{"compound": "the aqueous cleavage of the Si-Ge bond of SiHF2-GeH3 (a cluster model of SiGe) by HF2⁻", "system": "3 further explicit waters, etchant at 1 mol/L, associative path", "method": "r²SCAN-D4/SMD//B3LYP-D4", "remark": "this method missed its lab check; in ωB97M-V/SMD it lies below a neighboring minimum, so is no barrier from that side", "free energy of the Si–F bond-forming transition state TS1 relative to the isolated reactants at 25 °C [kJ/mol]": 21.1, "G(TS4) − G(separated reactants) for H transfer at 25 °C [kJ/mol]": -22.3}
{"compound": "polar orthorhombic (Pca21) ZrO₂ with La on 3.12% of the cation sites and Ta on 3.12% of the cation sites", "system": "stress-free, one quasi-random Zr30LaTaO64 cell, lowest unconstrained path found for polarization reversal in 32 formula units", "method": "r²SCAN+rVV10", "remark": "not checked against measurements", "polarisation switching barrier [meV per formula unit]": 31.9}
{"compound": "asymmetric 61.9° grain boundary (1 -5 5)/(-7 -1 1) (Σ17) in fcc Au", "method": "PBEsol+SOC + Landauer transport", "remark": "the same calculation in r2SCAN missed its lab check", "RA product [fΩ m²]": 0.220, "electron reflection coefficient R (mean), (1 5̄ 5) side incidence [%]": 17.1, "electron reflection coefficient R (mean), (7̄ 1̄ 1) side incidence [%]": 15.5, "conductance per area from the Landauer formula [×10¹⁵ S/m²]": 0.7387}
{"compound": "Bi9I2", "space_group": "P21/m", "system": "r2SCAN structure, axes b < a < c", "method": "PBEsol", "remark": "without dispersion, so weakly bound layers or chains may lie too far apart", "resistivity times electron mean free path (same λ for all states, from the directional mean of the conductivity) [×10⁻¹⁶ Ω m²]": 56.3}
{"compound": "cubic MgO (100) slab model (rock salt, Fm-3m, 8 cation layers, no substrate)", "system": "2×2 cell, with 4 HF taken up on each face per 35 Å² cell", "method": "r²SCAN+rVV10", "remark": "not checked against measurements; it may have no barrier to the lower form; sensitive to the arrangement of H; only metastable", "mean metal–ligand bond distance ⟨d⟩ in metal layer 1 numbered from the termination with the higher vacuum level [angstrom]": 2.046, "mean metal–ligand bond distance ⟨d⟩ in metal layer 2 numbered from the termination with the higher vacuum level [angstrom]": 2.076, "mean metal–ligand bond distance ⟨d⟩ in metal layer 3 numbered from the termination with the higher vacuum level [angstrom]": 2.097, "mean metal–ligand bond distance ⟨d⟩ in metal layer 4 numbered from the termination with the higher vacuum level [angstrom]": 2.093, "mean metal–ligand bond distance ⟨d⟩ in metal layer 5 numbered from the termination with the higher vacuum level [angstrom]": 2.094, "mean metal–ligand bond distance ⟨d⟩ in metal layer 6 numbered from the termination with the higher vacuum level [angstrom]": 2.095}
{"compound": "the bcc Mo(110) / 7 atomic planes of bcc W(110) / bcc Mo(110) junction", "system": "listed from the bottom up, strained by up to 0.4%, close-packed rows parallel", "method": "r²SCAN", "remark": "this method missed its lab check; an idealized interface", "work of adhesion between the tungsten and the upper molybdenum [J/m²]": 6.57}
{"compound": "vacuum-separated HfO₂ (100) slab containing 8 cation planes and constructed from the tetragonal structure (space group P42/nmc)", "system": "indexed on a 3.6 × 3.6 × 5.2 Å cell, with 3 × (O replaced by NH) on each face per 37 Å² cell", "method": "HSE06 on r²SCAN+rVV10 geometries", "remark": "not checked against measurements; it may have no barrier to the lower form; sensitive to the arrangement of H; only metastable", "absolute vacuum-level difference between the two surfaces [eV]": 0.01}
{"compound": "polar orthorhombic (Pca21) ZrO2 with Al on 6.25% of the cation sites and F on 3.12% of the anion sites", "system": "stress-free, one quasi-random Zr30Al2O62F2 cell, uniform polarization reversal with oxygen crossing the cation planes, through Pbcm", "method": "r²SCAN+rVV10", "volume per cation at the transition state [Å^3]": 32.80, "calculated VBM–CBM gap (at the transition state) [eV]": 4.5}